{"formula": "RbCdInI4Br2", "sg": "#5", "case": "+0.75% biaxial strain in the (001) plane", "xc": "DD-RSH-CAM", "computed minimum direct energy gap [eV]": 4.122}